| Formula | Space group | System | Functional | Remark | Result |
|---|---|---|---|---|---|
| hexagonal InCu | P6₃/mmc | - | r²SCAN | - | formation energy per atom 0.01 eV/atom |
| rhombohedral ordered Mg₀.₂Cd₀.₈Se | R3m | +1.2% biaxial strain parallel to (0001) | r2SCAN+D3(BJ)-ATM | - | V/N 28.3 Å3/atom |
| tetragonal RuSn₂ | I4/mcm | -1% biaxial strain parallel to (110) | PBEsol | - | electronic density of states near the Fermi level (within about 0.2 eV) 0.670 states/eV per atom; total energy per atom referenced to zero strain 3.249 meV/atom; avg. in-plane stress (+ = tension) -2.720 GPa |
| MgHfPd2 | Fm-3m | - | r²SCAN | - | electronic density of states near the Fermi level (within about 0.2 eV) 0.537 states/eV per atom; ⟨v_F⟩ 6.423 10⁵ m/s; modulus of rigidity (Hill average) 44.57 GPa; VRH-averaged elastic modulus E 121.0 GPa; elastic stiffness c11 182.4 GPa; elastic stiffness c12 121.9 GPa |
| ilmenite-type LiNbO3 | R-3 | - | PET-OMat-S (machine-learned potential) | - | lowest q = 0 optical phonon frequency ν_opt (minus sign if imaginary) 158.2 cm^-1 |
| trigonal Pd₂Tl₃ | P3̄m1 | -0.8% biaxial strain parallel to (101̄0) | TM | - | V/N 21.4 Å3/atom |
| trigonal ordered Sn₀.₅Ge₀.₅ | P3̄m1 | +0.8% biaxial strain parallel to (0001) | GFN1-xTB (tight binding) | - | total energy per atom referenced to zero strain 0.988 meV/atom; avg. in-plane stress (+ = tension) 0.665 GPa |
| CaPdF6 | Fm-3m | +3% biaxial strain in the (111) plane, other dimensions held | PBEsol | - | calculated smallest valence-to-conduction band gap at the same k-point 1.904 eV |
| monoclinic Ga₄TeSeS₂ | Cm | +1% biaxial strain parallel to (100) | r2SCAN+D3(BJ) | without LO-TO splitting | highest optical phonon frequency at Γ 337 cm^-1 |
| trigonal RbTlS | P3m1 | - | PBEsol+D3(BJ) | - | V/N 31.6 Å3/atom |
| trigonal ordered AlAs₀.₂₅Sb₀.₇₅ | P3m1 | uniaxially strained by +1.5% along [0001] | PET-OMat-S (machine-learned potential) | - | total energy per atom referenced to zero strain 2.155 meV/atom; uniaxial stress (tension positive) 1.565 GPa |
| tetragonal KInCl₄ | I4̄ | - | PBEsol | - | orientationally averaged effective hole mass (harmonic average) 1.450 m0 |